Simulation summary

At the r²SCAN+rVV10 level, the reaction Si-H* + SiMe3(OEt) → Si-SiMe3* + EtOH (ligand exchange on a hydrogen-ended surface) on Si(100)-(2×1), with one H on each dimer atom (1.18 nm² cell) (remark: not checked against measurements) shows an activation energy from the adsorbed state of 1.98 eV, a saddle-point energy relative to the separated reactants of 1.60 eV, a reverse activation barrier measured from the adsorbed final state of 1.26 eV and an overall energy barrier including desorption (largest rise from any state to a later one) of 1.98 eV.
According to r²SCAN+rVV10, the reaction RuO2(OH)(μ-O)* + H2 → (RuO2(OH)(μ-O)·H2)* (with its H-H bond parted) on methylated amorphous SiO2 (a model of SiOCH), with 2.8 Si-CH3 and 1.4 OH per nm², carrying the product of C-H* + RuO4 → C-(RuO4·H)* (cell footprint 1.45 nm²) (remark: not checked against measurements; a higher saddle may lie on the way; a spin crossing wasn't calculated; one patch of a glass that a learned potential made; the path was followed in a higher electronic state; the slab may have a lower form) has an activation barrier from the adsorbed state of 1.30 eV and an E_TS − E(separated reactants) of 1.22 eV.